First-principles data

r²SCAN predicts that orthorhombic Ba5Pd2AlO11 [Pnma] has a calculated VBM–CBM gap of 0.00 eV.
r²SCAN gives Y5Zn2In [I4/mcm] a partial DOS of Y 4d states at E_F per eV and Y atom of 1.01, a partial DOS of Zn 3d states at E_F per eV and Zn atom of 0.013, a partial DOS of In 5s states at E_F per eV and In atom of 0.033 and a partial DOS of In 5p states at E_F per eV and In atom of 0.81.
r²SCAN predicts that tetragonal V3PdCu [I4mm] has a cell volume per atom of 13.4 Å³ per atom.
r2SCAN+rVV10 predicts that CsLa2AgS4 [Cmcm] has a B/G of 2.03, a longitudinal speed of sound of 4.13 km/s, a S-wave velocity V_S of 2.25 km/s, a Debye-averaged speed of sound of 2.51 km/s, a Θ_D of 246 K and a κ_L,min of 0.52 W/mK.